DFT results

Hf5NiSn3 [P63/mcm] by DFT (r2SCAN) -> volume 20.3 Å³/atom
Tb2SF4 [R-3m] by DFT (PBE) -> formation energy -3.60 eV/atom
SmRuSi [P4/nmm] by DFT (PBE) -> formation energy -0.78 eV/atom
CdZnPN3 [Cc, No. 9] by HSEsol -> computed band gap 3.01 eV
CsInSnCl6 [Pna21, No. 33] by DFT (r2SCAN) -> electronic permittivity by r2SCAN 2.84
MgFe(SO4)2 [C2/m, No. 12] by r2SCAN+U -> formation energy -1.93 eV/atom
Rb2NaGaAs2 [Ibam, No. 72] by DFT (r2SCAN) -> electronic permittivity by r2SCAN 6.49
BeTe [F-43m] by DFT (r2SCAN) -> electronic permittivity by r2SCAN 6.90 [measured: electronic permittivity 7 (zinc blende, 298 K, infrared reflection)]
TlLuMg3S5 [P2/m, No. 10] by r2SCAN+rVV10 -> volume 20.3 Å³/atom
HgAuF4 [P-1, No. 2] by HSE06, on r2SCAN's cells -> HSE06 gap's slope with pressure -199.6 meV per GPa
Li4Al5O8 [R3m, No. 160] by DFT (r2SCAN) -> formation energy -2.72 eV/atom
AgBr [P42/mmc] by hybrid DFT (HSE06) -> formation energy -0.42 eV/atom [measured: AgBr (Fm-3m): formation enthalpy -100.37 kJ/mol (298 K)]